Calculated properties

gaseous Ta(O)H(OiPr)2, name: hydridodiisopropoxooxotantalum
functional: G0W0@ωB97X-D3(BJ)//ωB97X-D3(BJ)
remark: not checked against measurements
electron binding energy of occupied level 19, numbered downward from the highest with degenerate levels taken together: 26.3 eV
electron binding energy of occupied level 20, numbered downward from the highest with degenerate levels taken together: 30.6 eV

bare Mo(110), Si atom (bonded to F and 3 C) of intact adsorbed SiMe3F, coverage 0.89 per nm²
functional: r2SCAN on r2SCAN+rVV10 geometries
remark: at best metastable, as a reacted form is lower
ground-state q_Bader(Si): 2.90 e

indium zinc oxide (amorphous, 2 In per 1 Zn), O atom (bonded to 2 In and 2 Zn; 3.59 Å from the defect) at an O vacancy (charge +2; the missing O was bonded to 3 In and 1 Zn; nearest metals In at 2.3 Å, In at 2.5 Å, In at 2.6 Å, In at 2.8 Å and Zn at 2.9 Å)
functional: r2SCAN
remark: not checked against measurements; a learned potential made the glass; includes a lasting rearrangement of the glass; without the cell's charged background, about 0.2 eV higher per unit of positive charge; with the core hole its sign may differ
O 1s XPS binding energy shift (initial-state approximation) referenced to the mean of all O sites in the defect-free film: 0.00 eV
initial-state ΔBE(O 1s) vs. the same atom without the defect: -0.52 eV

the aqueous cleavage of the Si-Si bond of Si(SiH3)F2-SiH3 (a cluster model of silicon) by OH⁻, 2 further explicit waters, etchant at 1 mol/L, associative path
functional: DLPNO-CCSD(T)/CBS//B3LYP-D4 plus ωB97M-V/SMD solvation
remark: this method missed its lab check
relative Gibbs energy of the pre-reactive complex (25 °C, separated reactants as zero): 37.0 kJ mol⁻¹
Gibbs free energy of the first intermediate (adduct) relative to the separated reactants at 25 °C: -62.2 kJ mol⁻¹
Gibbs free energy ΔG at 25 °C of the second transition state, in which the Si–Si bond breaks, referenced to infinitely separated reactants: -21.4 kJ mol⁻¹
Gibbs free energy of the second intermediate (bond cleaved, new group on the central atom) relative to the separated reactants at 25 °C: -33.7 kJ mol⁻¹
ΔG(TS3, H transfer) vs. separated reactants at 25 °C: -31.0 kJ mol⁻¹
Gibbs energy ΔG of the post-reactive complex relative to the reactants at infinite separation (25 °C): -175.1 kJ mol⁻¹

CH3CH2NCH2(a) → CH2CH2NCH2(a) + H(a) on the Al-terminated (10-11) face of Ni2Al3
functional: r2SCAN+rVV10//rev-vdW-DF2
remark: the same calculation in rev-vdW-DF2 missed its lab check
forward activation barrier from the adsorbed reactant: 1.71 eV
apparent activation energy relative to the gas-phase reactant: -1.01 eV

initially bare monoclinic HfO2(-111), then modified (added HBr: 0.8 per nm²), recoil ejection of OH from the surface, kick along the outward normal to the group OH as a whole, which has 2 O-Hf bonds to the surface and whose O lies 1.11 Å below the highest atom, 1.31 nm² cell at 0 K
functional: r2SCAN
remark: not checked against measurements
single-point removal energy of neutral OH with no geometry optimization: 6.45 eV

isolated Al2O3(001) slab of 6 cation layers built from the θ phase (C2/m), indexed on a 11.8 × 2.9 × 5.6 Å cell, 2×1 cell, with 2 NH3 taken up on each face per 34 Å² cell
functional: one-shot HSE06 on r2SCAN+rVV10 orbitals and geometries
remark: not checked against measurements
average adsorption energy E_ads per NH3 molecule, referenced to the clean slab (negative if favourable): -1.452 eV

Sn-substituted perovskite SrZrO3 (2 Sn on Zr sites per 8 formula units), one quasi-random cell, stress-free, space group P21/m, pseudocubic axes a ≤ b ≤ c
functional: r2SCAN+rVV10
remark: not checked against measurements
cell length a: 4.083 angstrom
b lattice parameter: 4.085 angstrom
cell parameter along the c axis: 4.086 angstrom
cell volume per formula unit: 68.16 Å3
average bond angle at anions shared by neighboring octahedra: 156.6 °
largest absolute difference between a cell angle and 90°: 0.3 °

an antiparallel bilayer of CdCl2 on ZrSe2 in AbC BaC stacking, sites lettered from the bottom, anions in capitals, strained to a common lattice
functional: rev-vdW-DF2
remark: not checked against measurements
valence band edge referenced to the upper vacuum level: -5.765 eV
vacuum-aligned CBM (top-side vacuum reference): -5.291 eV

Al(CH3)2 adsorbed on Al-terminated γ-TiAl(110) precovered with 10.2 CH3 per nm², 1.37 nm² cell
functional: rev-vdW-DF2
remark: the surface itself rearranges; a bond is so stretched that an adsorbate may be little more than its pieces; the layer rearranges into a higher form than its reference, and a lower one may exist; an adsorbed state may be short-lived; the layer has a lower arrangement that the search missed; may include a further rebuilding of the surface
Bader net charge Q_ads: -0.50 e
adsorbate-induced work function change: -0.15 eV
highest harmonic vibrational frequency of the adsorbate: 3042 cm^-1

gallium zinc oxide (amorphous, 5 Ga per 1 Zn), O atom (bonded to 3 Ga; 2.94 Å from the defect) at an O vacancy holding one H (charge +1; as H on metal; the missing O was bonded to 2 Ga and 1 Zn; nearest metals Ga at 1.8 Å, Ga at 2.2 Å, Zn at 2.4 Å, Ga at 2.9 Å and Ga at 3.1 Å)
functional: r2SCAN
remark: such values missed their lab check; a learned potential made the glass
¹⁷O C_Q: 5.91 MHz
electric field gradient asymmetry parameter: 0.19

β-Si3N4(0001) at surface densities of 6.0 F nm⁻² and 6.0 NH nm⁻², etch step (*N)SiF3 + HCl(g) → *NH + SiClF3(g) (HCl breaking the last Si-N back bond; once the site has reacted with 2 HF), 1.50 nm² cell
functional: r2SCAN+rVV10
final-state length of the newly formed N–H bond: 1.01 angstrom

diamond cubic Si [Fd-3m], Ge on Si's site next to N on Si's site, net spin 1 μB at charge 0 and 0 μB at charge -1
functional: HISS + one-dimensional multiphonon theory with HSE06 coupling
remark: such values missed their lab check badly, and real capture can be far faster
direct multiphonon electron capture cross-section at 300 K, charge state 0: 4.5e-14 cm²

cubic diamond (carbon), lithium on a lattice site, charge -1, spin 1, about Cs symmetry, nucleus: C with 3 C at 1.49 Å and 1 Li at 1.81 Å, with the most spin, mean of 2 alike
functional: r2SCAN on HSE06 geometries
net unpaired spin inside the atomic Voronoi polyhedron: 0.448 electrons

gallium zinc oxide (amorphous, 1 Ga per 2 Zn), 13 O atoms (those within 4 Å of the defect) at an O vacancy (charge 0; the missing O was bonded to 1 Ga and 3 Zn; nearest metals Zn at 1.7 Å, Zn at 1.8 Å, Zn at 1.9 Å, Ga at 3.0 Å and Zn at 3.2 Å)
functional: r2SCAN
remark: not checked against measurements; a learned potential made the glass; includes a lasting rearrangement of the glass
average defect-induced change in the initial-state O 1s binding energy of the same atoms: -0.16 eV

elementary step SiH2Cl2* → SiH2Cl* + Cl* on Mo3Si(110) (Si termination) with PF3 pre-adsorbed at 3.7 per nm², 1.35 nm² cell
functional: r2SCAN+rVV10//rev-vdW-DF2
remark: not checked against measurements; the layer rearranges into a higher form than its reference, and a lower one may exist; an adsorbed state may be short-lived
reaction energy with each species adsorbed separately: -0.20 eV